Calculated properties

MnHf$_3$Ti$_7$WO$_{24}$ in P1 was studied in DFT-r2SCAN, where its formation energy equals -3.24 eV/atom.
Lu$_2$HfS$_5$ in P$\bar{1}$ was studied in r2SCAN+D4, where its volume equals 23.6 Å³/atom.
H at an interstitial site in Nb$_2$Re in P$\bar{3}$m1 was studied in DFT-r2SCAN, where its change of the cell's net moment with one H atom added equals 0.00 μB.
Within DFT-r2SCAN, BeGe2B2O8 in I41/acd is found to have a magnetic moment of 0.00 μB/atom.
AsPS$_3$ in P2$_1$/c was studied in r2SCAN+rVV10, where its density equals 2.90 g/cm³, its energy above competing phases equals 38 meV/atom and its cohesive energy equals 3.34 eV/atom.
MgPtO$_2$(OH)$_2$ in C2/m was studied in DFT-r2SCAN, where its density equals 6.23 g/cm³, its energy above competing phases equals -45 meV/atom and its cohesive energy equals 4.38 eV/atom.
Within DFT-r2SCAN, Hf2Si2AsTe in Pmma is found to have a bulk modulus of 106 GPa.
Within DFT-HSE06, Ag$_3$Ga$_2$(AsO$_4$)$_3$ in Ia$\bar{3}$d is found to have a calculated band gap of 2.45 eV.